crystal	case	method	remark	result
bare amorphous Al2O3	reaction [C6H6N]* + HfCl4 → Cl* + [C6H6N]HfCl3 at a full inhibitor layer of aniline (bound by aniline → C6H6N* + H*; 2.7 per nm²), less one molecule per cell,, 1.11 nm² cell, gas at 10 Pa	transition-state theory on r²SCAN+rVV10	not checked against measurements; from a constrained structure, not a true saddle; one patch of a glass that a learned potential made; the products lie above the transition state; with estimated vibrations	log10 of the net rate per site in s⁻¹, ignoring competing reactions (150 °C) -6.8; log10 of the net rate per site in s⁻¹, ignoring competing reactions (250 °C) -3.0; log10 of the net rate per site in s⁻¹, ignoring competing reactions (350 °C) -0.6
bare Ru(0001) slab	reaction Ru(tmm)(CO)3 → Ru(tmm)(CO)2* + CO* (Ru(tmm)(CO)3 = tricarbonyl(trimethylenemethane)ruthenium) at a full inhibitor layer of butylamine (bound by BuNH2 → C4H10N* + ½ H2; 2.5 per nm²), 1.57 nm² cell	rev-vdW-DF2//r²SCAN+rVV10	not checked against measurements; the inhibitors move aside, over an unknown barrier	reaction energy (from the separated reactants to the adsorbed products) -2.91 eV
bare W(110) slab	reaction SiH2(NEt2)2 → SiH2(NEt2)* + NEt2* (SiH2(NEt2)2 = bis(diethylamino)silane) at a full inhibitor layer of butanethiol (bound by BuSH → C4H9S* + ½ H2; 6.1 per nm²), 1.48 nm² cell, gas at 10 Pa	transition-state theory on optB88-vdW//r²SCAN+rVV10	not checked against measurements; from a constrained structure, not a true saddle; the inhibitors move aside, over an unknown barrier; with estimated vibrations	Arrhenius activation energy of the reaction from the adsorbed state (250 °C) 9.42 eV; log10 of the rate constant of the reaction from the adsorbed state in s⁻¹ (250 °C) -78.5; log10 of the reaction probability per collision (250 °C) -92.1
bare TiN(100)	Mo(CO)6 adsorbed on a full inhibitor layer of ethanethiol (bound by EtSH → C2H5S* + ½ H2; 5.0 per nm²), 1.78 nm² cell	r²SCAN+rVV10	not checked against measurements; its electronic state is in doubt	molecular adsorption energy (negative if bound) -0.41 eV